DFT results

crystal & system & theory & remark & magnitude of the negative IR difference peak per cell, as the intensity of one line of equal height [km/mol] \\
\hline
amorphous SiO2 with 4.1 OH/nm² & loss peak (mostly the bend of OH bonded to Si) in the infrared difference spectrum (after less before, reacting groups only, field normal to the surface, 20 cm-1 line width) of the step O-H* + SiMe3(OMe) → O-SiMe2(OMe)* + CH4, 1.5 nm² surface cell & r2SCAN+rVV10 & not checked against measurements; one small patch, and a learned potential made the glass; the product may have lower forms & 9.2 \\
bare molybdenum (110) substrate & loss peak (mostly the C-H stretch of CH3 bonded to N; the higher in wavenumber of 2 such) in the infrared difference spectrum (after less before, reacting groups only, field normal to the surface, 20 cm-1 line width) of the step NMe2* → NMe* + CH3* (earlier: NMe2 is adsorbed alone), 1.1 nm² surface cell & r2SCAN+rVV10 & not checked against measurements; the product may have lower forms & 52 \\